Simulation summary

With HSE, we obtain for a non-defective In–O linkage near the a-SiO₂/a-InGaZnO₄ heterointerface (model 2) (0.4 Å into the amorphous SiO2 from interface 1, total charge 0, reaction: among the atoms of In-O + HCl, a step that breaks In-O, In-O and In-O and forms In-O, In-O, In-Cl and Zn-O) (remark: one path at one site in one model; a more direct path may be much lower; an end point may not be fully relaxed; may include a change elsewhere in the stack; more than one step, with one saddle converged; not checked against measurements) a relative energy of the transition state (zero: separated neutral site and HCl gas molecule) of 1.67 eV.
Calculations on the oxygen vacancy near the interface between a HfO₂/SiO₂ stack and Si₀.₇₅Ge₀.₂₅(001) strained to the silicon lattice (0.3 Å into the Si0.75Ge0.25 from interface 1, the upper (001) face of Si0.75Ge0.25 against SiO2, total charge 0, reaction: among the atoms of Si-Si + HCl, a step that breaks Si-Si and O-H and forms Si-H and Si-H) with r²SCAN (remark: one path at one site in one model; a more direct path may be much lower; not checked against measurements) yield a relative energy of the transition state (zero: separated neutral site and HCl gas molecule) of 0.78 eV.